Simulation summary

[r2SCAN+rVV10] polar orthorhombic (Pca21) HfO2 with Ga on 9.38% of the cation sites and V on 9.38% of the cation sites, at zero stress, single quasirandom Hf26Ga3V3O64 supercell without domain walls, tensor axes: 1 long axis, 3 along P (P = 0 in fluorite) (remark: not checked against measurements; functionals disagree widely): piezoelectric coefficient e33 = -1.51 C m⁻²
[r²SCAN] wurtzite ZnO with Ce on 4.17% of the cation sites and compensating vacancies on 4.17% of the cation sites, stress-free, one quasi-random Zn44Ce2O48 cell, single domain (remark: not checked against measurements): piezoelectric coefficient e33 = 1.08 C m⁻², piezoelectric coefficient e31 = -0.66 C m⁻², piezoelectric coefficient e15 = -0.52 C m⁻², effective e31 of a clamped film = -1.18 C m⁻²
[r²SCAN] polar Pca2₁ phase of ZrO2 doped with C on 3.12% of anion sites and compensated by vacancies on 3.12% of O sites, 0 GPa, relaxed Zr32C2O60 supercell, single domain, 1-axis on the long axis, 3-axis on the polarization vector as defined from cubic fluorite (remark: not checked against measurements): piezoelectric coefficient e33 = -0.69 C m⁻², piezoelectric coefficient e31 = -1.00 C m⁻², piezoelectric coefficient e32 = -1.27 C m⁻², piezoelectric coefficient e15 = -0.08 C m⁻², piezoelectric coefficient e24 = 0.90 C m⁻²
[LDA] polar orthorhombic (Pca21) HfO2 with La on 12.5% of the cation sites and compensating vacancies on 3.12% of the O sites, (001) film at +2% biaxial strain, one quasi-random Hf28La4O62 cell, single domain, axis 1 the long one and 3 along the polarization as counted from fluorite (remark: not checked against measurements; the polar phase is strongly distorted): piezoelectric coefficient e33 = -1.19 C m⁻², piezoelectric coefficient e31 = -1.49 C m⁻², piezoelectric coefficient e32 = -1.40 C m⁻², piezoelectric coefficient e15 = -0.17 C m⁻², piezoelectric coefficient e24 = 0.51 C m⁻²
[r²SCAN] polar orthorhombic (Pca21) ZrO2 with Sr on 3.12% of the cation sites and Nb on 6.25% of the cation sites, stress-free, one quasi-random Zr29Nb2SrO64 cell, single domain, axis 1 the long one and 3 along the polarization as counted from fluorite (remark: not checked against measurements): piezoelectric coefficient e33 = -1.56 C m⁻², piezoelectric coefficient e31 = -2.33 C m⁻², piezoelectric coefficient e32 = -2.02 C m⁻², piezoelectric coefficient e15 = -0.31 C m⁻², piezoelectric coefficient e24 = 0.83 C m⁻²
[r²SCAN] polar orthorhombic (Pca21) Hf0.5Zr0.5O2 with Ge on 3.12% of the cation sites and Ce on 3.12% of the cation sites, at zero stress, single quasirandom Hf15Zr15GeCeO64 supercell without domain walls, tensor axes: 1 long axis, 3 along P (P = 0 in fluorite) (remark: not checked against measurements): piezoelectric coefficient e33 = -1.48 C m⁻², piezoelectric coefficient e31 = -2.05 C m⁻², piezoelectric coefficient e32 = -1.67 C m⁻², piezoelectric coefficient e15 = -0.33 C m⁻², piezoelectric coefficient e24 = 0.73 C m⁻²
[r2SCAN+rVV10] polar orthorhombic (Pca21) HfO2 with Y on 12.5% of the cation sites and compensating vacancies on 3.12% of the O sites, coherently strained (001) film, -2% biaxial, disorder represented by one Hf28Y4O62 quasirandom cell, single ferroelectric domain, 1-axis long, 3-axis parallel to the fluorite-referenced polarization (remark: not checked against measurements): piezoelectric coefficient e33 = -0.36 C m⁻², piezoelectric coefficient e31 = 0.20 C m⁻², piezoelectric coefficient e32 = -1.28 C m⁻², piezoelectric coefficient e15 = 0.37 C m⁻², piezoelectric coefficient e24 = 0.81 C m⁻²
[GGA-PBEsol] polar orthorhombic (Pca21) HfO2 with La on 3.12% of the cation sites and V on 3.12% of the cation sites, at zero stress, single quasirandom Hf30LaVO64 supercell without domain walls, tensor axes: 1 long axis, 3 along P (P = 0 in fluorite) (remark: not checked against measurements): piezoelectric coefficient e33 = -1.73 C m⁻², piezoelectric coefficient e31 = -2.66 C m⁻², piezoelectric coefficient e32 = -1.81 C m⁻², piezoelectric coefficient e15 = -0.42 C m⁻², piezoelectric coefficient e24 = 0.67 C m⁻²
[GGA-PBEsol] wurtzite-structure ZnO containing 16.7 at.% lithium and 16.7 at.% gallium relative to total cations, σ = 0, monodomain, single SQS configuration, Zn32Li8Ga8O48 (remark: not checked against measurements): piezoelectric coefficient e33 = 1.22 C m⁻², piezoelectric coefficient e31 = -0.55 C m⁻², piezoelectric coefficient e15 = -0.47 C m⁻², effective e31 of a clamped film = -1.13 C m⁻²
[r2SCAN+rVV10] Y,Ce-codoped polar orthorhombic (Pca2_1) HfO2 with Y on 6.25% and Ce on 3.12% of the cation sites and compensating vacancies on 1.56% of the O sites, at zero stress, single quasirandom Hf29Y2CeO63 supercell without domain walls, tensor axes: 1 long axis, 3 along P (P = 0 in fluorite) (remark: not checked against measurements): piezoelectric coefficient e33 = -1.33 C m⁻², piezoelectric coefficient e31 = -1.29 C m⁻², piezoelectric coefficient e32 = -1.42 C m⁻², piezoelectric coefficient e15 = -0.15 C m⁻², piezoelectric coefficient e24 = 0.60 C m⁻²
[r²SCAN] polar orthorhombic Hf0.5Zr0.5O2 (space group Pca2_1) with 12.5% of the cations replaced by Gd and 6.25% of the anions replaced by F, at zero stress, single quasirandom Hf14Zr14Gd4O60F4 supercell without domain walls, tensor axes: 1 long axis, 3 along P (P = 0 in fluorite) (remark: not checked against measurements): piezoelectric coefficient e33 = -1.27 C m⁻², piezoelectric coefficient e31 = -1.50 C m⁻², piezoelectric coefficient e32 = -1.40 C m⁻², piezoelectric coefficient e15 = -0.22 C m⁻², piezoelectric coefficient e24 = 0.64 C m⁻²
[r2SCAN+rVV10] wurtzite ZnS with Mg on 33.3% of the cation sites, stress-free, one quasi-random Zn32Mg16S48 cell, single domain (remark: not checked against measurements): piezoelectric coefficient e33 = 0.37 C m⁻², piezoelectric coefficient e31 = -0.21 C m⁻², piezoelectric coefficient e15 = -0.17 C m⁻², effective e31 of a clamped film = -0.35 C m⁻²
[r2SCAN+rVV10] Sn-doped polar orthorhombic ZrO2 (Pca2₁) with Sn on 6.25% of cation sites, coherently strained (001) film, -2% biaxial, disorder represented by one Zr30Sn2O64 quasirandom cell, single ferroelectric domain, 1-axis long, 3-axis parallel to the fluorite-referenced polarization (remark: not checked against measurements): piezoelectric coefficient e33 = -1.14 C m⁻², piezoelectric coefficient e31 = -1.18 C m⁻², piezoelectric coefficient e32 = -2.02 C m⁻², piezoelectric coefficient e15 = -0.12 C m⁻², piezoelectric coefficient e24 = 0.77 C m⁻²
[GGA-PBEsol] polar orthorhombic (Pca21) Hf0.5Zr0.5O2 with La on 6.25% of the cation sites and W on 3.12% of the cation sites, at zero stress, single quasirandom Zr15Hf14La2WO64 supercell without domain walls, tensor axes: 1 long axis, 3 along P (P = 0 in fluorite) (remark: not checked against measurements): piezoelectric coefficient e33 = -1.62 C m⁻², piezoelectric coefficient e31 = -1.97 C m⁻², piezoelectric coefficient e32 = -1.62 C m⁻², piezoelectric coefficient e15 = -0.28 C m⁻², piezoelectric coefficient e24 = 0.69 C m⁻²
[LDA] wurtzite ZnS with Mg on 50% of the cation sites, stress-free, one quasi-random Zn24Mg24S48 cell, single domain (remark: not checked against measurements): piezoelectric coefficient e33 = 0.47 C m⁻², piezoelectric coefficient e31 = -0.24 C m⁻², piezoelectric coefficient e15 = -0.18 C m⁻², effective e31 of a clamped film = -0.44 C m⁻²
[GGA-PBEsol] polar orthorhombic (Pca21) Hf0.25Zr0.75O2 with Ca on 6.25% of the cation sites and compensating vacancies on 3.12% of the O sites, stress-free, one quasi-random Zr23Hf7Ca2O62 cell, single domain, axis 1 the long one and 3 along the polarization as counted from fluorite (remark: not checked against measurements): piezoelectric coefficient e33 = -1.15 C m⁻², piezoelectric coefficient e31 = -0.88 C m⁻², piezoelectric coefficient e32 = -1.57 C m⁻², piezoelectric coefficient e15 = -0.15 C m⁻², piezoelectric coefficient e24 = 0.65 C m⁻²
[LDA] polar orthorhombic (Pca21) HfO2 with Y on 3.12% of the cation sites and V on 3.12% of the cation sites, at zero stress, single quasirandom Hf30YVO64 supercell without domain walls, tensor axes: 1 long axis, 3 along P (P = 0 in fluorite) (remark: not checked against measurements): piezoelectric coefficient e33 = -2.36 C m⁻², piezoelectric coefficient e31 = -3.02 C m⁻², piezoelectric coefficient e32 = -2.38 C m⁻², piezoelectric coefficient e15 = -0.49 C m⁻², piezoelectric coefficient e24 = 0.47 C m⁻²
[GGA-PBEsol] polar orthorhombic (Pca21) Hf0.5Zr0.5O2 with Mg on 6.25% of the cation sites and W on 6.25% of the cation sites, at zero stress, single quasirandom Hf14Zr14Mg2W2O64 supercell without domain walls, tensor axes: 1 long axis, 3 along P (P = 0 in fluorite) (remark: not checked against measurements): piezoelectric coefficient e33 = -1.50 C m⁻², piezoelectric coefficient e31 = -2.02 C m⁻², piezoelectric coefficient e32 = -1.56 C m⁻², piezoelectric coefficient e15 = -0.32 C m⁻², piezoelectric coefficient e24 = 0.71 C m⁻²
[r²SCAN] wurtzite-structure GaN containing 25 at.% zinc and 25 at.% germanium relative to total cations, σ = 0, monodomain, single SQS configuration, Ga24Zn12Ge12N48 (remark: not checked against measurements): piezoelectric coefficient e33 = 0.63 C m⁻², piezoelectric coefficient e31 = -0.35 C m⁻², piezoelectric coefficient e15 = -0.25 C m⁻², effective e31 of a clamped film = -0.51 C m⁻²
[LDA] wurtzite Zn0.67Mg0.33O with germanium substituted on 4.17% of cation sites and a compensating cation-vacancy concentration of 4.17% of cation sites, σ = 0, monodomain, single SQS configuration, Zn28Mg16Ge2O48 (remark: not checked against measurements): piezoelectric coefficient e33 = 1.61 C m⁻², piezoelectric coefficient e31 = -0.56 C m⁻², piezoelectric coefficient e15 = -0.45 C m⁻², effective e31 of a clamped film = -1.52 C m⁻²
[HSE] polar orthorhombic (Pca21) HfO2 with S on 1.56% of the anion sites, 0 GPa, relaxed Hf32O63S supercell, single domain, 1-axis on the long axis, 3-axis on the polarization vector as defined from cubic fluorite (remark: not checked against measurements): piezoelectric coefficient e33 = -1.43 C m⁻², piezoelectric coefficient e31 = -1.85 C m⁻², piezoelectric coefficient e32 = -1.46 C m⁻², piezoelectric coefficient e15 = -0.31 C m⁻², piezoelectric coefficient e24 = 0.57 C m⁻²
[GGA-PBEsol] wurtzite-type AlN with iron substituted on 8.33% of the cation sites, σ = 0, monodomain, single SQS configuration, Al44Fe4N48 (remark: not checked against measurements; the gap is narrow, which makes responses unsure): piezoelectric coefficient e33 = 1.52 C m⁻², piezoelectric coefficient e31 = -0.61 C m⁻², piezoelectric coefficient e15 = -0.31 C m⁻², effective e31 of a clamped film = -1.11 C m⁻²
[LDA] Ga,Sc-codoped polar orthorhombic (Pca2_1) Hf0.5Zr0.5O2 with Ga on 3.12% and Sc on 3.12% of the cation sites and compensating vacancies on 1.56% of the O sites, at zero stress, single quasirandom Hf15Zr15GaScO63 supercell without domain walls, tensor axes: 1 long axis, 3 along P (P = 0 in fluorite) (remark: not checked against measurements): piezoelectric coefficient e33 = -1.34 C m⁻², piezoelectric coefficient e31 = -0.88 C m⁻², piezoelectric coefficient e32 = -1.35 C m⁻², piezoelectric coefficient e15 = -0.11 C m⁻², piezoelectric coefficient e24 = 0.80 C m⁻²
[GGA-PBEsol] Al,Gd-codoped polar orthorhombic (Pca2_1) Hf0.5Zr0.5O2 with Al on 3.12% and Gd on 3.12% of the cation sites and compensating vacancies on 1.56% of the O sites, at zero stress, single quasirandom Hf15Zr15AlGdO63 supercell without domain walls, tensor axes: 1 long axis, 3 along P (P = 0 in fluorite) (remark: not checked against measurements): piezoelectric coefficient e33 = -1.45 C m⁻², piezoelectric coefficient e31 = -1.57 C m⁻², piezoelectric coefficient e32 = -1.52 C m⁻², piezoelectric coefficient e15 = -0.19 C m⁻², piezoelectric coefficient e24 = 0.81 C m⁻²